Simulation summary

BaSn₂O₃ [No. 15]; HISS; calculated Eg (HISS): 1.89 eV; calculated HISS minimum direct gap minus fundamental gap: 0.51 eV